Compound	Space group	Case	Functional	Remark	Result
clean 4H-SiC (112̄0)	-	surface Si atom (bonded to 3 C, and to C of the adsorbate; 0.1 Å below the adsorbate-free surface's top heavy atom; Si-C 1.82 to 1.92 Å, Si-adsorbate C 1.91 Å) beside intact adsorbed aniline, surface coverage 0.93 nm⁻²	PBEsol ΔSCF on r²SCAN+rVV10 geometries	-	Si 2p3/2 binding energy (referenced to the vacuum level of the adsorbate-free surface, calibrated to one measured line) 105.37 eV; Si 2p3/2 relative binding energy (substrate line set to zero) -0.20 eV
Cu₃Al	Pmmn, orthorhombic	freestanding 0.77-nm-diameter nanowire oriented along the [010] direction, 20 atoms per axial period (Al₅Cu₁₅), b longer than a, at 300 K, conduction along the wire axis	PBEsol on rescaled r²SCAN geometries	not checked against measurements	G_ball (ΔEF = -0.2 eV) 5.64 G₀; G_ball (ΔEF = -0.1 eV) 5.32 G₀; G_ball (ΔEF = +0.1 eV) 6.03 G₀; G_ball (ΔEF = +0.2 eV) 7.12 G₀
α-cristobalite SiO2(101) with 4.9 single silanols per nm²	-	band of the O-H stretch of OH bonded to Si (one mode per cell) at the reacting site after the step Mg-O-H* + HfCl4 → Mg-O-HfCl3* + HCl (earlier: MgCp2 binds at O-H and loses Cp as CpH, then H2O replaces the grafted group's Cp with OH, releasing CpH), 1.6 nm² cell	PBEsol	not checked against measurements; the product may have lower forms	absolute IR intensity A per cell (E-field perpendicular to the surface) 44 km/mol
amorphous indium gallium zinc oxide with an atomic ratio of In:Ga:Zn = 3:1:2	-	In atom (bonded to 6 O; 3.49 Å from the defect) at an O vacancy with one H 3.6 Å away (charge -1; as H on metal; the missing O was bonded to 3 In and 1 Ga; the metals nearest to the vacant site are Zn at 1.5 Å, Ga at 1.6 Å, In at 2.5 Å, Zn at 2.8 Å and Zn at 3.5 Å)	r2SCAN	not checked against measurements; a learned potential made the glass; it may ionize in a larger cell; metals trap two of the electrons, and in HSE06 such forms are almost never as stable as charge +1; without the cell's charged background, about 0.2 eV higher per unit of positive charge; with the core hole its sign may differ	initial-state In 1s core-level binding energy shift relative to the In average in the defect-free film -0.41 eV; In 1s binding energy shift without final-state effects, relative to the same atom in the absence of the defect -0.41 eV
cleavage of the AsH(NiPr₂)–H bond in gas-phase AsH₂(NiPr₂)	-	-	ωB97M-V//ωB97X-D3(BJ)	not checked against measurements	bond dissociation energy at 0 K 2.75 eV
clean monoclinic HfO₂(1̄11)	-	reaction InMe3 → InMe2* + Me* (dissociative adsorption), 1.31 nm² supercell	r²SCAN+rVV10	charges from the smooth valence density	summed Bader charge of the atoms from the gas phase in the adsorbed-product state 0.13 e
gaseous SiHF	-	name: fluorosilylene	binary-encounter-Bethe (BEB) theory on G0W0 levels//ωB97X-D3(BJ)	this method missed its lab check	maximum total ionisation cross section by electron impact 4.79 Å²
fcc platinum	-	vacancy-mediated palladium diffusion on the platinum sublattice, path: the lowest for long-range travel	RPBE	a rival form or path lies close; the same calculation in PBEsol missed its lab check	activation volume for migration (positive when the barrier increases with pressure) 3.1 Å^3; minimum ∂Em/∂ε_biax over orientations, (111) plane, tensile strain positive -53 meV/%; biaxial strain sensitivity of the activation energy for migration, (111) plane, tension positive, signed maximum over orientations -13 meV/%; smallest signed change in migration barrier per unit tensile strain over all orientations, uniaxial stress along [100] -83 meV/%; largest (most positive) strain coefficient of the migration energy among orientations, under uniaxial tension along [100] 36 meV/%
wurtzite AlN	P63mc	W on Al's site, charge +1, 2 unpaired electrons	PBEsol (partly with r²SCAN force constants) + T-matrix	not checked against measurements; the defect's scattering is probably a little low; a charged defect's resonance can depend on the cell's size; leaves out scattering by the defect's spin or reorientation	f_res,min from the phonon scattering phase shifts, sharp or broad resonance 2.5 THz
single Sb adatom at a densely packed step edge of Cu(100)	-	-	transition-state theory on PBEsol with r²SCAN+rVV10's prefactor	the same calculation in r2SCAN+rVV10 missed its lab check on barriers	adatom jump rate per path on the terrace at 25 °C 5.6 s⁻¹; adatom jump rate per path on the terrace at 100 °C 1200 s⁻¹; adatom jump rate per path on the terrace at 250 °C 570000 s⁻¹; adatom jump rate per path on the terrace at 400 °C 1.7e+07 s⁻¹
combined attack of HF and H₃O⁺ in water that cleaves the Ge–N bond of the oxidized germanium nitride surface model GeF₃-NHGe(OH)₃	-	associative mechanism, 3 additional explicit waters, preformed etchant complex at 1 mol/L	ωB97M-V/SMD//B3LYP-D4	this method missed its lab check; the change with temperature is unreliable; rough, as its top isn't a saddle	Δ‡G at 80 °C (greatest increase from the reactants or any preceding local minimum) 50.5 kJ mol⁻¹; common logarithm of the transition-state theory (TST) rate per bond per second with 1 molar pre-associated etchant at 80 °C 5.4
a single Zr adatom on Pd(111)	-	-	transition-state theory on RPBE with PBEsol's prefactor	the same calculation in r2SCAN+rVV10 missed its lab check on barriers; the slab's magnetism may be an artefact; only a scale, as the barrier is under 3 kT	adatom hop rate per path along the easy diffusion direction at 250 °C 3.2e+11 s⁻¹; adatom hop rate per path along the easy diffusion direction at 400 °C 5.3e+11 s⁻¹
bare Ir(111)	-	gain peak (mostly the antisymmetric deformation of CH3 bonded to N) in the infrared difference spectrum (after less before, reacting groups only, field normal to the surface, 20 cm-1 line width) of the step SiMe3* → SiMe2* + Me* (earlier: SiMe3(NMe2) dissociates at its bond to NMe2), 1.0 nm² cell	r²SCAN+rVV10	not checked against measurements; the product may have lower forms	gain in integrated IR intensity per cell, taken as that of one line of matching height 2.8 km/mol
GaN(0001), with OH on three in four of the top Ga atoms and H2O on the rest	-	Si atom (in SiH3; bonded to 3 H, and to O of the surface) of the adsorbed product of the step O-H* + SiH3(NiPr2) → O-SiH3* + HNiPr2, coverage 0.95 per nm²	r²SCAN on r²SCAN+rVV10 geometries	the slab has an unscreened polarization field; the surface is metastable, as it has a lower form; the product may have lower forms	Bader atomic charge q(Si) in the electronic ground state 2.80 e; Bader charge of Si with the core hole (hole charge included) 2.21 e; Bader electrons gained by the adsorbate upon core-hole creation (overestimates the charge transfer) 0.29
Hf₀.₂₅Zr₀.₇₅O₂ with the monoclinic P21/c structure, Sc acceptors on 12.5% of the cation sublattice, O-site vacancies (3.12%) providing charge compensation	-	zero external stress, random alloy modelled by one Zr₂₁Hf₇Sc₄O₆₂ SQS	r²SCAN+rVV10	-	Sc effective coordination number 6.2; average bond length lav of Sc 2.123 Å; Zr effective coordination number 6.6; average bond length lav of Zr 2.135 Å; Hf effective coordination number 6.5; average bond length lav of Hf 2.117 Å
amorphous indium gallium zinc oxide with an atomic ratio of In:Ga:Zn = 3:2:1	-	O atom (of a hydroxyl; neighbours Ga at 1.90 Å (which has 5 O), Zn at 1.95 Å (4 O), In at 2.65 Å (6 O); H at 1.002 Å; 1.0 Å from the defect) at interstitial H (charge -1; as a hydroxyl; nearest metals Ga at 2.4 Å, Ga at 2.5 Å, Zn at 2.5 Å, In at 2.7 Å and In at 2.7 Å)	LAK ΔSCF on r²SCAN geometries	a learned potential made the glass; it may ionize in a larger cell; metals trap two of the electrons, and in HSE06 such forms are almost never as stable as charge +1; without the cell's charged background, about 0.2 eV higher per unit of positive charge	XPS chemical shift ΔEb of the O 1s level relative to its mean in the defect-free film 0.49 eV
the aqueous cleavage of the Zr-O bond of Zr(OH)3-OZr(OH)3 (a cluster model of ZrO2) by HF	-	6 further explicit waters, etchant at 1 mol/L, an alternative to the lowest path found, a path on which the metal first binds the new group	LC-ωPBE-D3(BJ)/SMD//B3LYP-D4	this method missed its lab check; the vibrations don't confirm a saddle; the metal has fewer neighbors than in many solids, so may react far more easily than its film; the metal may hold too few waters; ωB97M-V's barriers on metals are below measured ones; forms with a further bridge, which can be much lower, were left out	Δ‡G at 25 °C (greatest increase from the reactants or any preceding local minimum) 46.3 kJ mol⁻¹
SiO₂ on Si(001), model 3	-	Si dangling bond (backed by three Si, a centre of the Pb family) near the interface, 0.9 Å into the Si from interface 1, total charge 0, reaction: Si-H + HF → Si-F + H2	HSE06	one path at one site in one model; the products have a lower arrangement; not checked against measurements	activation energy of the reverse reaction 1.93 eV; total-energy change from initial to final state -0.30 eV
Ba-substituted Ruddlesden-Popper Sr₄Ti₃O₁₀ (2 Ba on Sr sites per 2 f.u.)	-	lowest in energy of the arrangements tried, relaxed to σij = 0, Cm space group	r²SCAN+rVV10	not checked against measurements	max. O displacement from ideal site 0.10 Å
amorphous indium gallium zinc oxide with an atomic ratio of In:Ga:Zn = 1:4:1	-	In atom (neighbours O at 2.05, 2.08, 2.12, 2.19 and 2.26 Å; nearest metal Zn at 3.04 Å; 2.79 Å from the defect) at an O vacancy (charge +2; the missing O was bonded to 2 In and 1 Ga; nearest metals In at 2.3 Å, Ga at 2.7 Å, In at 2.8 Å, Ga at 3.1 Å and Ga at 3.3 Å)	LAK on r²SCAN geometries	such values missed their lab check, which had only other elements; a learned potential made the glass	¹¹⁵In nuclear quadrupole coupling constant (C_Q) 169 MHz; quadrupole asymmetry parameter η 0.32
gaseous dichlorodioxochromium (CrO2Cl2)	-	Cl atom (bonded to Cr; one of 2 alike), isolated molecule	all-electron r²SCAN ΔSCF on r²SCAN+rVV10 geometries	-	Cl 2p3/2 XPS chemical shift referenced to the Cl atom bonded to H in the free HCl molecule -0.89 eV
ZnSe (F-43m) with As on 6.25% of the Se sites (1.4×10²¹ cm⁻³)	-	periodic array of neutral dopants, at the undoped r2SCAN lattice, site symmetry -43m	r2SCAN	not checked against measurements	mean radius R1 of the first coordination shell of As 2.391 Å; off-site displacement of the arsenic atom 0.00 Å; mean radius R1 of the replaced atom's first coordination shell in the dopant-free host 2.454 Å
gaseous MoCl4(PMe3)	-	name: tetrachloro(trimethylphosphine)molybdenum	G0W0@ωB97X-D3(BJ)//ωB97X-D3(BJ)	not checked against measurements	electron binding energy of occupied level 7, numbered downward from the highest with degenerate levels taken together 12.4 eV; electron binding energy of occupied level 8, numbered downward from the highest with degenerate levels taken together 12.7 eV; electron binding energy of occupied level 9, numbered downward from the highest with degenerate levels taken together 12.8 eV; electron binding energy of occupied level 10, numbered downward from the highest with degenerate levels taken together 13.1 eV; electron binding energy of occupied level 11, numbered downward from the highest with degenerate levels taken together 13.4 eV; electron binding energy of occupied level 12, numbered downward from the highest with degenerate levels taken together 13.5 eV
β-Ga2O3	C2/m	Li on Ga's site next to a vacancy of O, on the Ga site with 4 O neighbours at a mean 1.84 Å and the O site with 3 Ga neighbours at a mean 1.91 Å, net spin 2 μB at charge +2 and 1 μB at charge +1	r2SCAN	one charge would lose its carrier to a band; the host also self-traps holes; from an extrapolated curve; such barriers missed their lab check, and real ones can be far lower	height of the crossing point above the initial-state minimum in the configuration coordinate diagram, hole capture at q = +1 0.24 eV; Marcus barrier for hole capture in charge state +1 0.22 eV